DFT results

CuLa<sub>2</sub>LiO<sub>2</sub>S<sub>2</sub> in P-4m2; GGA-PBEsol; ε<sub>s</sub> 19
AlBiLaO<sub>6</sub>Ti in R3; MACE-MPA-0 (machine-learned potential); C44 59.34 GPa; ν<sub>H</sub> 0.350; polycrystalline longitudinal sound velocity 5.531 km/s; speed of sound (shear waves, polycrystal) 2.659 km/s; Θ<sub>D</sub> (elastic) 389.3 K
BiLaNa<sub>2</sub>Te<sub>4</sub> in P2/m; r²SCAN; lattice parameter a 7.910 Å; b 4.571 Å; lattice parameter c 7.974 Å; crystallographic density D<sub>x</sub> 5.519 g/cm³; mean nearest-neighbour (NN) spacing 3.204 Å; β (conventional cell) 109.3 deg
CrNi<sub>4</sub>Pd in F-43m; r²SCAN+SOC (remark: not the ground state); near-Fermi-level density of states (DOS, window half-width ≈ 0.2 eV) 1.682 states/eV per atom; largest local spin magnetic moment μ<sub>spin</sub> 3.459 Bohr magnetons; largest magnitude of the atomic orbital moment μ<sub>L</sub> 0.052 Bohr magnetons
Co4NiAu in P4/mmm; HSE; cell volume per atom 13 Å3/atom
BrI<sub>2</sub>Li<sub>2</sub>Na in I4/mmm, P = 1 GPa; AM05 (remark: without LO-TO splitting); highest phonon wavenumber at q = 0 (without LO–TO splitting) 183 1/cm
zincblende boron nitride, uniaxial strain ∥ [111]: -0.5%; GGA-PBEsol; strain energy E<sub>s</sub> 0.502 meV per atom; stress along the uniaxial loading direction (positive for tension) -4.987 GPa
MgCN<sub>2</sub> (magnesium cyanamide) in R-3m, biaxially strained by +1% in the (11-20) plane; HSE; calculated band gap 4.9 eV
Ag<sub>2</sub>CdGeSe<sub>2</sub>Te<sub>2</sub> in C2; GGA-PBEsol; min. optical phonon freq. at Γ (imag. as negative) 27.55 1/cm
Bi<sub>4</sub>O<sub>4</sub>Te<sub>3</sub> in Amm2; GGA-PBEsol; near-Fermi-level density of states (DOS, window half-width ≈ 0.4 eV) 0.186 states/eV per atom
Zr3CuAl3Si2 in P-62m; GGA-PBEsol; calculated band gap 0.0 eV
MgLa2HfO6 in R-3; GGA-PBEsol; ΔH<sub>f</sub> -3.5 eV per atom